Calculated properties

the Al2BP2As(11-20) surface in P3m1, #156 (9.2 Å thick) was studied in HSE06 hybrid DFT (remark: doubtful: it includes the strain energy of another functional's geometry), where its specific surface energy equals 0.84 J/m^2.